Q: What does r²SCAN with semicore states give for a Ga atom (bonded to 4 O at 1.81 to 1.88 Å) (the higher in coupling of 2 such) in low-density amorphous InGaZnO4 (4.75 g/cm³) (defect-free, melt-quenched sample 1) (remark: such values missed their lab check; a learned potential made the glass)?
A: The quadrupole coupling C_Q of ⁷¹Ga is 18.3 MHz.